Calculated properties

Within r²SCAN, ordered Ta0.25Nb0.75N in P-6m2 is found to have a density of states within about 0.2 eV of the Fermi level of 0.171 states/eV per atom. Within GGA-PBEsol, the (100) surface plane of NaFeAs (sodium iron arsenide) in P4/nmm (7.7 Å film) (remark: doubtful) is found to have a density of states within about 0.2 eV of the Fermi level of 1.176 states/eV per atom. NbRu2Ti in P4/mmm was studied in RPBE, where its density of states within about 0.2 eV of the Fermi level equals 0.751 states/eV per atom. A sheet of 2H-NbS2 in P63/mmc (2 layers) was studied in rev-vdW-DF2, where its density of states within about 0.2 eV of the Fermi level equals 0.859 states/eV per atom. Al3Cu2 in I4/mmm was studied in DFT-LDA, where its density of states within about 0.2 eV of the Fermi level equals 0.330 states/eV per atom. Within GGA-PBE, the (100) surface of NiFe in C2/m (12.3 Å film) is found to have a density of states within about 0.2 eV of the Fermi level of 1.039 states/eV per atom, a spin polarisation near the Fermi level of -67.71 % and a largest spin moment on one atom of 2.832 μB. Within GGA-PBEsol, B20 rhenium monosilicide is found to have a density of states within about 0.2 eV of the Fermi level of 0.647 states/eV per atom. CrNbS4 in Cm was studied in GGA-PBE, where its density of states within about 0.2 eV of the Fermi level equals 0.428 states/eV per atom, its spin polarisation near the Fermi level equals -48.40 % and its largest spin moment on one atom equals 0.683 μB.